Computed values

[DFT (r2SCAN)] MnPt2Cu (space group P4/mmm): electric field gradient (EFG) Vzz at platinum nuclei = 10.7 ×10²¹ V/m², Pt-site field-gradient asymmetry parameter = 0.35
[r²SCAN+rVV10] Cs2Rb2HgSb2 (space group R-3m): electric field gradient (EFG) Vzz at mercury nuclei = -64.7 ×10²¹ V/m², Hg-site field-gradient asymmetry parameter = 0.00, magnitude of the Hg quadrupole coupling constant = 605 MHz, highest Hg NQR frequency = 303 MHz